{"formula": "In2Al3P4Sb", "sg": "R3m", "case": "(11-20) surface, 4.1 Å film", "xc": "HSE06", "surface formation energy [J/m²]": 0.55}
{"formula": "cobaltite (CoAsS)", "case": "(010) surface, film thickness 11.0 Å", "xc": "HSE06", "surface formation energy [J/m²]": 1.45}
{"formula": "orthorhombic LaRhIn₂(001) surface", "sg": "Cmcm", "case": "film thickness 15.8 Å", "xc": "BEEF-vdW", "remark": "doubtful: it includes the strain energy of another functional's geometry", "surface formation energy [J/m²]": 1.02}
{"formula": "tetragonal CaFeC(100) surface", "sg": "P4/nmm", "case": "film thickness 12.0 Å", "xc": "MACE-MPA-0 (machine-learned potential)", "surface formation energy [J/m²]": 1.25}
{"formula": "cubic MgGa₃(111) surface", "sg": "Pm3̄m", "case": "film thickness 9.5 Å", "xc": "HSE06", "remark": "doubtful: it includes the strain energy of another functional's geometry", "surface formation energy [J/m²]": 0.54}
{"formula": "trigonal K₃Cl₂I(112̄0) surface", "sg": "P3̄m1", "case": "film thickness 11.4 Å", "xc": "HSE06", "surface formation energy [J/m²]": 0.21}
{"formula": "Hf2ZrN", "sg": "Cmmm", "case": "(100) surface, 7.2 Å film", "xc": "r²SCAN+SOC", "surface formation energy [J/m²]": 1.91}
{"formula": "KCdAs", "sg": "P4/nmm", "case": "(100) surface, 6.8 Å film", "xc": "PBEsol", "surface formation energy [J/m²]": 0.48}